{"formula": "AlBNAs", "sg": "P3m1", "xc": "MS2", "calculated bandgap [eV]": 0.0}
{"formula": "C2 Zr3", "sg": "P63/mmc, #194", "xc": "DFT-PBE", "calculated bandgap [eV]": 0.0}